Formula; Space group; System; Functional; Remark; Solution energy (against bulk Zr and bulk Ti) [eV]
tetragonal Ti₂CN; I4₁/amd, no. 141; Zr at the Ti position (ZrTi), an ordered alloy; PBEsol on r2SCAN geometries; not checked against measurements; 0.61